Simulation summary

KH<sub>2</sub>PO<sub>3</sub>S in Cm, #8 was studied in DFT-r2SCAN, where its energy of formation equals -1.6 eV per atom.
Rh<sub>2</sub>LuB<sub>2</sub> in I4/mmm, #139 (wavelength: 633, thickness: 10) was studied in DFT-PBEsol, where its least plasma energy over polarisations equals 4.91 eV, its ratio of the second-greatest to the greatest of the three principal plasma energies equals 0.69, its reflectance at 633 nm equals 55 %, its plasmonic quality −ε1/ε2 at 633 nm equals 0.00, its lightness L* equals 79 and its redness a* equals -3.